[r2SCAN+rVV10] fluorinated ZrO₂(1̄11) (monoclinic, rearranged, with F) following O → 2 F substitution at 1.5 sites/nm², surface area of 1.33 nm² per cell (remark: a rebuilt layer, which a real surface needn't reach; from a provisional projection): mean ICOHP of the intact back bonds to F before the modification (lifted surface Zr bonded to 2 F of the added atoms) = -3.48 eV, mean ICOHP of the intact back bonds to F after the modification (lifted surface Zr bonded to 2 F of the added atoms) = -4.09 eV
[r2SCAN+rVV10] fluorinated α-Al₂O₃(0001) with 15.3 μ-F per nm², after adsorbing 4.4 HF/nm², surface area of 1.37 nm² per cell (remark: a rebuilt layer, which a real surface needn't reach; from a provisional projection): mean ICOHP of the intact back bonds to F before the modification (lifted surface Al bonded to 3 F of the added atoms) = -5.74 eV, mean ICOHP of the intact back bonds to F after the modification (lifted surface Al bonded to 3 F of the added atoms) = -5.12 eV
[r2SCAN+rVV10] fluorinated MgO(111), with 13.1 bridging F per nm², after replacing 2.2 O per nm² by 2 F each, 0.92 nm² cell (remark: a rebuilt layer, which a real surface needn't reach; from a provisional projection): mean ICOHP of the intact back bonds to F before the modification (lifted surface Mg bonded to 1 F of the added atoms) = -1.32 eV, mean ICOHP of the intact back bonds to F after the modification (lifted surface Mg bonded to 1 F of the added atoms) = -1.38 eV